compound	case	method	remark	isotropic ¹¹⁹Sn hyperfine coupling constant A_iso [MHz]	anisotropic ¹¹⁹Sn hyperfine coupling constant b (A∥ = a + 2b) [MHz]
cassiterite (tin dioxide)	Va_{O}-Va_{Sn} pair, charge -1, spin 1/2, about C1 symmetry, nucleus: Sn with 6 O at 1.97 to 2.10 Å, 3.82 Å from the atom with the most spin	DD-PBE0 on HSE06 geometries	the isotropic part lacks core polarization	10.6	-0.50